Simulation summary

According to r²SCAN+rVV10, the 2D heterostructure HfSeS/tin monosulfide has a binding energy between the layers of 16.6 meV Å⁻², an interfacial distance of 3.28 Å and an interfacial dipole step ΔV of 0.225 eV.